Relaxed structures from a DFT study of atomic Cl adsorbed on Al/Ru-terminated RuAl(110)

They can include metastable forms and reference structures, such as a clean host or a free molecule. Learned potentials proposed many of the starting structures, and made any amorphous part.

A slab (Al32ClRu32), relaxed in rev-vdW-DF2 with the first 32 atoms held:
65
Lattice="10.3674 0 0 -3.4558 9.7744 0 0 0 22.5" pbc="T T F"
Ru 0.864 1.222 6
Al 3.456 1.222 6
Ru 6.048 1.222 6
Al 8.639 1.222 6
Al 0 3.665 6
Ru 2.592 3.665 6
Al 5.184 3.665 6
Ru 7.776 3.665 6
Ru -0.864 6.109 6
Al 1.728 6.109 6
Ru 4.32 6.109 6
Al 6.912 6.109 6
Al -1.728 8.553 6
Ru 0.864 8.553 6
Al 3.456 8.553 6
Ru 6.048 8.553 6
Al 0 0 8.116
Ru 2.592 0 8.116
Al 5.184 0 8.116
Ru 7.776 0 8.116
Ru -0.864 2.444 8.116
Al 1.728 2.444 8.116
Ru 4.32 2.444 8.116
Al 6.912 2.444 8.116
Al -1.728 4.887 8.116
Ru 0.864 4.887 8.116
Al 3.456 4.887 8.116
Ru 6.048 4.887 8.116
Ru -2.592 7.331 8.116
Al 0 7.331 8.116
Ru 2.592 7.331 8.116
Al 5.184 7.331 8.116
Ru 0.867 1.215 10.206
Al 3.464 1.234 10.208
Ru 6.045 1.229 10.22
Al 8.644 1.219 10.207
Al -0.001 3.666 10.206
Ru 2.591 3.661 10.206
Ru 7.768 3.665 10.22
Ru -0.868 6.109 10.216
Al 1.725 6.111 10.206
Ru 4.323 6.111 10.206
Al 6.903 6.098 10.208
Al -1.725 8.55 10.212
Ru 0.863 8.556 10.216
Al 3.455 8.554 10.206
Ru 6.055 8.552 10.206
Al 5.176 3.671 10.261
Ru 2.605 0.028 12.288
Al 5.201 0.01 12.344
Ru -0.832 2.43 12.295
Al 6.99 2.389 12.319
Al 1.736 2.464 12.335
Ru 0.845 4.896 12.296
Al 3.409 4.92 12.292
Al 8.636 4.868 12.344
Ru 2.578 7.346 12.296
Al 5.167 7.316 12.335
Ru 7.754 7.309 12.288
Ru 4.344 9.749 12.295
Al -3.43 9.756 12.338
Ru 4.287 2.464 12.385
Ru 6.017 4.912 12.385
Al -0.024 7.348 12.355
Cl 5.743 3.27 14.23

A slab (Al32ClRu32), relaxed in rev-vdW-DF2 with the first 32 atoms held:
65
Lattice="10.3674 0 0 -3.4558 9.7744 0 0 0 22.5" pbc="T T F"
Ru 0.864 1.222 6
Al 3.456 1.222 6
Ru 6.048 1.222 6
Al 8.639 1.222 6
Al 0 3.665 6
Ru 2.592 3.665 6
Al 5.184 3.665 6
Ru 7.776 3.665 6
Ru -0.864 6.109 6
Al 1.728 6.109 6
Ru 4.32 6.109 6
Al 6.912 6.109 6
Al -1.728 8.553 6
Ru 0.864 8.553 6
Al 3.456 8.553 6
Ru 6.048 8.553 6
Al 0 0 8.116
Ru 2.592 0 8.116
Al 5.184 0 8.116
Ru 7.776 0 8.116
Ru -0.864 2.444 8.116
Al 1.728 2.444 8.116
Ru 4.32 2.444 8.116
Al 6.912 2.444 8.116
Al -1.728 4.887 8.116
Ru 0.864 4.887 8.116
Al 3.456 4.887 8.116
Ru 6.048 4.887 8.116
Ru -2.592 7.331 8.116
Al 0 7.331 8.116
Ru 2.592 7.331 8.116
Al 5.184 7.331 8.116
Al 3.452 1.204 10.218
Ru 6.041 1.227 10.206
Al 8.632 1.206 10.208
Al 0.012 3.677 10.208
Ru 2.608 3.668 10.201
Al 5.197 3.675 10.211
Ru 7.79 3.655 10.215
Ru -0.871 6.114 10.206
Al 1.727 6.106 10.212
Ru 4.315 6.112 10.218
Al 6.907 6.093 10.211
Ru 0.869 8.549 10.213
Ru 6.051 8.536 10.201
Al -1.713 8.562 10.218
Al 3.458 8.555 10.212
Ru 0.859 1.225 10.252
Al 5.174 0.004 12.321
Al 6.889 2.442 12.337
Al 1.727 2.492 12.32
Ru 4.316 2.457 12.282
Ru 9.451 2.48 12.281
Al -1.734 4.909 12.337
Ru 0.864 4.897 12.303
Al 3.45 4.889 12.349
Ru 6.044 4.889 12.318
Al -0.007 7.338 12.322
Ru 2.59 7.332 12.306
Al 5.18 7.335 12.349
Ru 7.761 7.329 12.282
Ru -0.844 9.76 12.338
Ru 4.31 9.771 12.303
Al 6.866 9.759 12.32
Cl 1.237 0.958 14.239
